DFT results

the reaction CCHCHC* → CHCHC* + C* on Mo/Si-terminated tetragonal MoSi2(110) was studied in optB88-vdW//rev-vdW-DF2 (remark: the same calculation in rev-vdW-DF2 missed its lab check; the surface itself rearranges; a much lower path may exist), where its activation barrier from the adsorbed reactant equals 1.86 eV.
An O atom (neighbours Zn at 1.94 Å (which has 4 O), Ga at 2.06 Å (5 O), Zn at 2.12 Å (5 O), In at 2.30 Å (5 O); 3.25 Å from the defect) at an O vacancy (charge 0; the missing O was bonded to 3 In and 1 Zn; nearest metals In at 1.8 Å, Zn at 1.8 Å, In at 2.5 Å, In at 3.1 Å and Zn at 3.6 Å) in amorphous 4:2:3 indium-gallium-zinc oxide was studied in r2SCAN with half a core hole (remark: such values missed their lab check; a learned potential made the glass), where its shift of the onset of the O K-edge absorption (relative to the same atom without the defect) equals 0.04 eV and its shift of the centroid of the O K-edge absorption (relative to the same atom without the defect) equals -0.08 eV.
The reaction [C12H28NSi]* + HfCl4 → Cl* + [C12H28NSi]HfCl3* at a full inhibitor layer of (dimethylamino)dimethyl(octyl)silane (bound by SiMe2(nOct)(NMe2) → SiC12H28N* + ½ H2; 1.3 per nm²) on bare Cu(111) slab (1.48 nm² periodic slab model) was studied in optB88-vdW//r2SCAN+rVV10 (remark: not checked against measurements), where its transition-state energy (relative to the separated reactants) equals 0.57 eV, its activation barrier (from the adsorbed state) equals 1.12 eV and its reaction energy (from the separated reactants to the adsorbed products) equals 0.31 eV.
the reaction AlH(N(CH3)2)* → Al(N(CH3)2)* + H* on Al-terminated θ-CuAl2(001) was studied in rev-vdW-DF2 (remark: this method missed its lab check), where its activation barrier from the adsorbed reactant equals 0.83 eV.
Within r2SCAN ΔSCF, a Ga atom (with a share of the trapped electrons; neighbours O at 1.89, 1.92, 1.95 and 1.96 Å; nearest metal In at 2.62 Å; 1.95 Å from the defect) at an O vacancy (charge 0; the missing O was bonded to 2 In and 2 Ga; nearest metals In at 1.6 Å, Ga at 2.0 Å, Ga at 2.4 Å, In at 2.6 Å and Zn at 2.9 Å) in amorphous InGaZnO4 (remark: not checked against measurements; a learned potential made the glass) is found to have a core-level Ga 2p binding-energy shift (relative to its element's mean in the defect-free film) of -0.19 eV.
Within ωB97X-D3(BJ), gaseous PH(iPr) (name: hydrido(isopropyl)phosphorus) is found to have a Hirshfeld charge on the P atom of 0.05 e, a Hirshfeld charge on the lone H on the central P of -0.01 e, a Hirshfeld charge on the isopropyl ligand of -0.04 e, a Hirshfeld spin population on the P atom of 0.86, a Hirshfeld spin population on the lone H on the central P of 0.03 and a Hirshfeld spin population on the isopropyl ligand of 0.11.
The reaction O-H* + RuCpEt(CO)2 → O-Ru(C5H5)(CO)2* + C2H6 (RuCpEt(CO)2 = dicarbonyl(cyclopentadienyl)(ethyl)ruthenium) at a full inhibitor layer of (dimethylamino)trimethylsilane (bound by SiMe3(NMe2) + H* → SiC3H9* + C2H7N; 0.7 per nm²) on methyl-functionalized amorphous SiO2 (model of SiOCH) with 2.8 Si-CH3/nm² and 1.4 OH/nm² (1.45 nm² periodic slab model) was studied in rev-vdW-DF2//r2SCAN+rVV10 (remark: not checked against measurements; one patch of a glass that a learned potential made; the slab may have a lower form), where its reaction energy (from the separated reactants to the adsorbed products) equals 0.17 eV and its reaction energy (from the separated reactants to the separated products) equals 0.43 eV.
Within PBEsol, polar orthorhombic (Pca21) HfO2 with Lu on 12.5% of the cation sites and compensating vacancies on 3.12% of the O sites (stress-free, one quasi-random Hf28Lu4O62 cell, single domain, axis 1 the long one and 3 along the polarization as counted from fluorite) (remark: not checked against measurements) is found to have a piezoelectric constant d33 of -0.9 pm/V, a piezoelectric constant d31 of 3.1 pm/V, a piezoelectric constant d32 of -3.6 pm/V, a piezoelectric constant d15 of 5.2 pm/V, a piezoelectric constant d24 of 9.5 pm/V and a piezoelectric constant d33,f of a clamped film (along c) of -1.17 pm/V.
Within scalar-relativistic Hartree-Fock, a two-atom system of uncharged Ca and Br in free space (collision treated classically, repulsive wall only, lowest state found, as a function of relative translational energy) (remark: not checked against measurements) is found to have a momentum-transfer cross section (at 100 eV) of 4.39 Å², a momentum-transfer cross section (at 300 eV) of 2.50 Å², a momentum-transfer cross section (at 1000 eV) of 1.19 Å² and a momentum-transfer cross section (at 3000 eV) of 0.579 Å².
Substitutional C on the Ta site in ferroelectric LiTaO3 (R3c) was studied in HSE06, where its distance from the C atom to its nearest neighbour, O (charge +3) equals 1.28 Å, its displacement of the C atom from the lattice site (charge +3) equals 1.15 Å, its distance from the C atom to its nearest neighbour, O (charge -1) equals 1.29 Å and its displacement of the C atom from the lattice site (charge -1) equals 1.10 Å.
the conversion of Al(CH3CH(CH2)CH3)F2(ad) to Al(CH3CH(CH2)CH3)F(ad) + F(ad) on the mixed Al/Co termination of CoAl(110) was studied in RPBE//rev-vdW-DF2 (remark: this method puts whole depositions too far uphill), where its reaction energy (each species adsorbed separately) equals 0.50 eV.
The solute element Mo at the (0001)-oriented free surface of hexagonal Ru (P6_3/mmc) (dense-packed B step with triangular microfacets, non-reconstructed (01-19) vicinal with an A-B-A-B step sequence and 10.5 Å mean step spacing, hcp-site Mo_ad on the terrace, one every 8.1 Å of step) was studied in PBEsol (remark: converged only to about 0.04 eV), where its change in the work function from the clean surface's equals -0.29 eV.
Within scalar-relativistic ωB97M-V, an isolated pair of neutral Si and Fe atoms (lowest electronic state found, relative to the separate atoms) (remark: not checked against measurements) is found to have an interaction energy (1.8 Å apart) of -0.755 eV and an interaction energy (2 Å apart) of -1.665 eV.
Within r2SCAN+rVV10, a free-standing HfO2 slab (parent phase: antipolar orthorhombic Pbca, orientation: (010), cation layers: 6) (bare slab, lateral cell dimensions optimized, areas based on the original cut, indices in the 10.0 × 5.2 × 5.0 Å basis) (remark: not checked against measurements; the k-mesh can miss a band edge) is found to have an electron affinity (from the bulk band edge, mean of both faces) of 4.39 eV.
Within r2SCAN, the Σ13 (510)[001] symmetric tilt grain boundary in fluorite CoSi2 (remark: not checked against measurements; may include another fault beside the boundary; a lower structure may exist; may depend on the cell's size) is found to have a work of separation of 3.49 J/m².
Within PBEsol, a 4-atom Au cluster on the bare TiC(100) surface (prior to any reaction with the substrate) (remark: the same calculation in r2SCAN+rVV10 missed its lab check) is found to have an energy of the heaped or upright form less the flat-lying form of -0.43 eV.
the gas-phase dissociative ionization e⁻ + WOF4(AsH3) → WF4(AsH3)⁺ + O + 2 e⁻ was studied in B2GP-PLYP-D3(BJ)//ωB97X-D3(BJ) (remark: not checked against measurements), where its thermochemical threshold energy at 0 K equals 15.04 eV.
Within r2SCAN, an O atom (neighbours Zn at 2.11 Å (which has 4 O), In at 2.12 Å (5 O), In at 2.15 Å (5 O), In at 2.22 Å (6 O); 3.47 Å from the defect) at an O vacancy (charge +1; the missing O was bonded to 3 In and 1 Zn; nearest metals Zn at 1.8 Å, In at 2.1 Å, In at 2.1 Å, In at 2.9 Å and In at 3.1 Å) in indium zinc oxide (amorphous, 1 In per 1 Zn) (remark: a learned potential made the glass; it may ionize in a larger cell; this form is never the stable one in HSE06) is found to have a net s spin on the atom (in its PAW sphere) of 0.005 electrons and a net p spin on the atom (in its PAW sphere) of 0.047 electrons.
Substitutional Al on the Ta site in tetragonal tantalum nitride Ta4N5 (I4/m) was studied in r2SCAN (remark: not checked against measurements), where its solution energy (against bulk Al and bulk Ta) equals 0.25 eV.
N(CH3)3 transfer from adsorbed AlH3(N(CH3)3) to the Co(0001) surface (leaving adsorbed AlH3) was studied in r2SCAN+rVV10//rev-vdW-DF2 (remark: the same calculation in rev-vdW-DF2 missed its lab check; it probably has a faster way to split; no saddle, and the path may rise further), where its energy of the proposed path's top above the adsorbed reactant equals 1.75 eV and its energy of the proposed path's top relative to the gas-phase reactant equals -1.30 eV.
the gas-phase reaction Ti(NH2)2(NMe2)2 → Ti(NH2)(NMe2)2 + NH2 was studied in a collision-limit estimate on ωB97M(2)//PBE0-D3(BJ) (remark: not checked against measurements), where its log10 of an upper bound on the high-pressure rate constant in s⁻¹ (200 °C) equals -23.0, its log10 of an upper bound on the high-pressure rate constant in s⁻¹ (300 °C) equals -15.8 and its log10 of an upper bound on the high-pressure rate constant in s⁻¹ (400 °C) equals -10.8.
Within HSE06 on r2SCAN geometries, an In atom (bonded to 6 O; 3.53 Å from the defect) at an O vacancy (charge +2; the missing O was bonded to 2 In, 1 Ga and 1 Zn; nearest metals Zn at 2.5 Å, In at 2.8 Å, Ga at 2.8 Å, In at 3.3 Å and In at 3.5 Å) in amorphous 3:2:1 indium-gallium-zinc oxide (remark: such values missed their lab check, which had only other elements; a learned potential made the glass; includes a lasting rearrangement of the glass) is found to have a quadrupole coupling C_Q of ¹¹⁵In of 210 MHz.
Within r2SCAN+rVV10, layered hexagonal (held flat) GaN with Gd on 41.7% of the cation sites (stress-free, one quasi-random Ga28Gd20N48 cell) (remark: not checked against measurements) is found to have an energy relative to the wurtzite phase of 202.6 meV per formula unit.
Pt on Hf's site in HfZrO4 (Pc) (net spin 1 μB at charge -1 and 0 μB at charge -2, in a metastable form at charge -1) was studied in HISS (remark: the host also self-traps holes; such values missed their lab check), where its emission width at 0 K (hole capture at charge -2) equals 0.50 eV.
Within r2SCAN-D4//ωB97X-D3(BJ), the H-loss channel forming CF3CH2⁻ in DEA to gaseous CH3CF3 (parent molecule: 1,1,1-trifluoroethane) (remark: not checked against measurements) is found to have a thermochemical threshold energy at 0 K of 2.97 eV.
orthorhombic Y-Zn compound Y3Zn11 (Immm) (r2SCAN-optimized geometry with lattice parameters a < b < c) was studied in r2SCAN+SOC + Boltzmann transport with a constant mean free path (remark: the same calculation in r2SCAN missed its lab check), where its apparent carrier density from the size of the mean Hall coefficient at 295 K equals 3.75 ×10²² cm⁻³ and its Hall mobility at 295 K per nm of mean free path equals 1.04 cm²/(V s).
A substrate-free layer, 3.98 nm thick, parallel to the (0001) plane of hexagonal molybdenum phosphide MoP (P-6m2) (atomic layers: 25, termination: Mo on both faces) was studied in RPBE on rescaled r2SCAN geometries, where its density of states at the Fermi level equals 0.497 states/(eV atom).
polar o-phase ZrO2 (Pca2_1) doped with Al on 6.25% of cation sites, with 1.56% of the O sites vacant for charge compensation and a further 3.12% vacant uncompensated (stress-free, Zr30Al2O61 SQS supercell, one configuration) was studied in HSE06 on r2SCAN+rVV10 geometries (remark: not checked against measurements), where its calculated band gap (counting any defect levels) equals 1.62 eV.
Within r2SCAN-D4/SMD//B3LYP-D4 with no outer waters, [Ga(H2O)6]³⁺(aq) + H2NSO3⁻(aq) ⇌ [Ga(H2NSO3)(H2O)5]²⁺(aq) + H2O (ligand, in any protonation state: sulfamate) (remark: the same calculation in ωB97M-V/SMD missed its lab check; the method's mean absolute error on like measurements is 8.8 log units) is found to have a log10 of the binding constant at 25 °C of 5.1.
Within r2SCAN-D4//ωB97X-D3(BJ), the gas-phase dissociative electron attachment e⁻ + AlMe3(NH3) → AlMe3⁻ + NH3 (remark: not checked against measurements) is found to have a thermochemical threshold energy at 0 K of 0.95 eV.
Within rev-vdW-DF2, the reaction Al(Me-amd)(CH3)* → Al(Me-amd)* + CH3* on Ni(111) (Me-amd: N,N'-dimethylacetamidinate) (remark: this method puts whole depositions too far uphill) is found to have a reaction energy (each species adsorbed separately) of -0.01 eV.
Ca-doped tetragonal (P42/nmc) ZrO2 with Ca on 3.12% of cation sites and compensating vacancies on 1.56% of O sites (epitaxially strained to the (111) plane of the polar phase at -2% biaxial strain, in its own lowest-energy orientation, single Zr31CaO63 SQS) was studied in r2SCAN+rVV10, where its volume per cation site equals 33.43 Å³ and its mean in-plane stress (positive if tensile) equals -2.6 GPa.